Calculated properties

Calculations on a neutral Ir-site vacancy (site 1 of 2) in Ir2RuTiO8 (Pmmm, no. 47) (24-atom cell, from the pure elements) with DFT-PBE (remark: doubtful) yield a formation enthalpy of 2.8 eV.
Calculations on MnFeTe2 (P-3m1) with MACE-MPA-0 (machine-learned potential) (remark: without LO-TO splitting) yield a highest-frequency Γ mode without LO–TO splitting of 159 cm-1.
Calculations on the (110) face of SnPdZr (F-43m, no. 216) (4.5 Å film) with DFT-PBE yield an ionisation energy of 4.0 eV.
With DFT-PBE, we obtain for the (010) face of PdTiSi2 (Pmn21, no. 31) (5.7 Å film) a work function of 4.5 eV.
With DFT-PBEsol, we obtain for the (010) face of PdSeS (P21/c, no. 14) (5.8 Å film) a surface energy γ of 0.4 J/m².
With PBE+D3, we obtain for a two-dimensional (2D) nanosheet of ordered In0.5Ga0.5S0.5Se0.5 (R3m, no. 160) (3 layers) (remark: doubtful) an electron affinity χ of 5.4 eV.
Calculations on Zr2N (P42/mnm, no. 136) with DFT-PBEsol yield a lattice constant a of 5.370 angstrom and a c lattice constant of 3.276 angstrom.
Calculations on Zr2W4NbHfSi8 (Pm, no. 6) with DFT-PBEsol yield a calculated band-gap energy of 0.0 eV.
Calculations on the (11-20) face of InTl (R-3m, no. 166) (5.2 Å film) with DFT-PBE yield a surface energy γ of 0.3 J/m².
Calculations on a two-dimensional (2D) nanosheet of Bi2SSe2 (R-3m, no. 166) (2 layers) with r2SCAN+rVV10 yield an energy of cleavage of 0.3 J/m².
Calculations on a two-dimensional (2D) nanosheet of ordered W0.5Mo0.5Se2 (Pmmn, no. 59) (3 layers) with DFT-PBEsol yield an ionisation energy of 4.9 eV.
With PW91, we obtain for a (100) film of VO2 (about 11 Å thick, with S for the outermost O) a density of states within about 0.2 eV of the Fermi energy of 0.452 states/eV per atom, a spin polarization near the Fermi level of 80.42 % and a largest local magnetic moment (spin contribution) of 1.256 μB.
With DFT-PBE, we obtain for InSb (P4/mmm, no. 123) a calculated density of 7.068 g cm⁻³, a mean nearest-neighbour (NN) spacing of 3.333 angstrom, a mean interatomic distance between indium and its 10 nearest neighbouring atoms of 3.334 angstrom and a mean interatomic distance between antimony and its 10 nearest neighbouring atoms of 3.334 angstrom. In the lab, InSb (zinc blende, F-43m) shows a density of 5.789 g/cm³.
With WC, we obtain for a neutral N-site vacancy (site 4 of 4) in ordered AlTa0.5Nb0.5N2O (P1, no. 1) (30-atom cell) a net spin magnetisation per cell of 1 μB and a largest local magnetic moment (spin contribution) of 0.493 μB.
Calculations on the (100) face of AlInO3 (C2/m, no. 12) (12.8 Å film) with DFT-PBE yield an electron affinity χ of 4.2 eV.
With HSE06@PBE, we obtain for the (10-10) face of 2H-SiC (P63mc, no. 186) (10.7 Å film, hydrogen-capped) an electron affinity χ of 1.8 eV.